Within r2SCAN, the Li-Mg-Ga compound LiMgGa (#62) is found to have a density of 3.20 g/cc, an E_compound − E_competing phases of 33 meV atom⁻¹, an E_coh per atom of 2.27 eV/atom and a DOS(EF) of 0.21 per eV per atom.